[r2SCAN] Cu2GeS3 (Imm2): elastic Debye temperature = 355.4 K [observed: Cu2GeS3 (Cc): Debye temperature = 254 K (300 K)]
[PBEsol] V-Pd-Au compound VPd2Au (P4/mmm): elastic Debye temperature = 304.8 K